Sc2MnNiO6 in P21/c, (010) surface, 8.0 Å film | PBEsol+U (remark: not the ground state) | largest spin moment on one atom 2.996 μB